{"formula": "Ta₅Ge₃C", "sg": "P6₃/mcm, No. 193", "xc": "DFT-r2SCAN", "average energy of a set of vacancies [eV]": 0.99}